{"formula": "amorphous InGaZnO4 with a low mass density of 4.75 g cm⁻³", "case": "O atom (bonded to 2 In and 1 Ga; 3.94 Å from the defect) at an O vacancy (charge 0; the missing O was bonded to 2 In and 1 Zn; nearest metals Zn at 1.6 Å, In at 1.9 Å, In at 2.5 Å, Ga at 3.0 Å and Ga at 3.5 Å)", "xc": "r²SCAN", "remark": "such values missed their lab check; a learned potential made the glass", "¹⁷O quadrupole coupling C_Q (eQV_zz/h) [MHz]": 4.04, "EFG asymmetry parameter η": 0.58}
{"formula": "amorphous oxide with a metal composition of In:Ga:Zn = 5:1:6", "case": "O atom (bonded to 2 In and 2 Zn; 2.92 Å from the defect) at interstitial H (charge -1; as H on metal; nearest metals In at 1.9 Å, In at 2.0 Å, In at 2.2 Å, Zn at 2.9 Å and In at 3.5 Å)", "xc": "LAK on r2SCAN geometries", "remark": "such values missed their lab check; a learned potential made the glass; usually not the lowest form at this charge; includes a lasting rearrangement of the glass", "¹⁷O quadrupole coupling C_Q (eQV_zz/h) [MHz]": -1.13}
{"formula": "amorphous oxide with a metal composition of In:Ga:Zn = 3:1:2", "case": "O atom (bonded to 1 In, 1 Ga and 1 Zn; 3.12 Å from the defect) at interstitial H (charge +1; as a hydroxyl; nearest metals Zn at 2.5 Å, In at 2.5 Å, Zn at 2.7 Å, In at 2.8 Å and Ga at 3.5 Å)", "xc": "r²SCAN", "remark": "such values missed their lab check; a learned potential made the glass; includes a lasting rearrangement of the glass; the sign means little, as η is near 1", "¹⁷O quadrupole coupling C_Q (eQV_zz/h) [MHz]": -4.19, "EFG asymmetry parameter η": 0.99}
{"formula": "indium zinc oxide (amorphous, 1 In per 3 Zn)", "case": "O atom (bonded to 1 In and 3 Zn at 1.95 to 2.09 Å), defect-free quenched configuration #2", "xc": "r2SCAN with semicore states", "remark": "such values missed their lab check; a learned potential made the glass", "¹⁷O quadrupole coupling C_Q (eQV_zz/h) [MHz]": -1.74}
{"formula": "amorphous oxide with a metal composition of In:Ga:Zn = 1:1:2", "case": "O atom (bonded to 1 In and 3 Zn; 2.66 Å from the defect) at an O vacancy holding one H (charge +1; as H on metal; the missing O was bonded to 2 In and 2 Zn; nearest metals In at 1.9 Å, Zn at 2.5 Å, In at 2.6 Å, Zn at 3.0 Å and Zn at 3.4 Å)", "xc": "r²SCAN", "remark": "such values missed their lab check; a learned potential made the glass", "¹⁷O quadrupole coupling C_Q (eQV_zz/h) [MHz]": 2.65, "EFG asymmetry parameter η": 0.41}
{"formula": "amorphous oxide with a metal composition of In:Ga:Zn = 3:1:1", "case": "O atom (bonded to 3 In and 1 Zn; 3.05 Å from the defect) at an O vacancy (charge 0; the missing O was bonded to 3 In and 1 Ga; nearest metals In at 1.7 Å, Ga at 1.7 Å, In at 2.6 Å, In at 2.8 Å and In at 3.5 Å)", "xc": "LAK on r2SCAN geometries", "remark": "such values missed their lab check; a learned potential made the glass", "¹⁷O quadrupole coupling C_Q (eQV_zz/h) [MHz]": -2.03}
{"formula": "amorphous oxide with a metal composition of In:Ga:Zn = 2:2:1", "case": "O atom (bonded to 3 In at 2.04 to 2.07 Å), defect-free quenched configuration #6", "xc": "LAK on r2SCAN geometries", "remark": "such values missed their lab check; a learned potential made the glass", "¹⁷O quadrupole coupling C_Q (eQV_zz/h) [MHz]": 3.93}
{"formula": "amorphous In-Ga-Zn oxide (In:Ga:Zn = 2:1:2)", "case": "O atom (bonded to 2 Ga and 2 Zn at 1.88 to 2.12 Å), defect-free, quenched sample 2", "xc": "r2SCAN with semicore states", "remark": "such values missed their lab check; a learned potential made the glass", "¹⁷O quadrupole coupling C_Q (eQV_zz/h) [MHz]": -3.03}
{"formula": "amorphous Ga-Zn oxide (Ga:Zn = 1:1)", "case": "O atom (bonded to 1 Ga and 2 Zn; 2.44 Å from the defect) at interstitial H (charge +1; as a hydroxyl; nearest metals Zn at 2.4 Å, Zn at 2.4 Å, Zn at 2.5 Å, Ga at 2.6 Å and Ga at 2.7 Å)", "xc": "r²SCAN", "remark": "such values missed their lab check; a learned potential made the glass; includes a lasting rearrangement of the glass; the sign means little, as η is near 1", "¹⁷O quadrupole coupling C_Q (eQV_zz/h) [MHz]": 5.10, "EFG asymmetry parameter η": 0.95}
{"formula": "amorphous oxide with a metal composition of In:Ga:Zn = 10:1:1", "case": "O atom (bonded to 4 In; 3.04 Å from the defect) at an O vacancy (charge +2; the missing O was bonded to 3 In; nearest metals In at 2.3 Å, In at 2.3 Å, In at 2.5 Å, In at 3.1 Å and In at 3.2 Å)", "xc": "r²SCAN", "remark": "such values missed their lab check; a learned potential made the glass", "¹⁷O quadrupole coupling C_Q (eQV_zz/h) [MHz]": 3.63, "EFG asymmetry parameter η": 0.55}
{"formula": "amorphous oxide with a metal composition of In:Ga:Zn = 1:2:1", "case": "O atom (bonded to 3 Ga; 3.39 Å from the defect) at interstitial H (charge -1; as H on metal; nearest metals In at 1.8 Å, In at 2.6 Å, In at 3.2 Å, In at 3.4 Å and Ga at 3.4 Å)", "xc": "HSE06 on r2SCAN geometries", "remark": "such values missed their lab check; a learned potential made the glass; usually not the lowest form at this charge", "¹⁷O quadrupole coupling C_Q (eQV_zz/h) [MHz]": 6.09}
{"formula": "amorphous In-Ga-Zn oxide (In:Ga:Zn = 1:4:1)", "case": "O atom (bonded to 1 In and 2 Ga; 2.86 Å from the defect) at interstitial H (charge -1; as a hydroxyl; nearest metals Ga at 2.4 Å, Ga at 2.5 Å, In at 2.6 Å, Ga at 2.7 Å and In at 2.9 Å)", "xc": "r²SCAN", "remark": "such values missed their lab check; a learned potential made the glass; metals trap two of the electrons, and in HSE06 such forms are almost never as stable as charge +1; includes a lasting rearrangement of the glass", "¹⁷O quadrupole coupling C_Q (eQV_zz/h) [MHz]": 4.33, "EFG asymmetry parameter η": 0.44}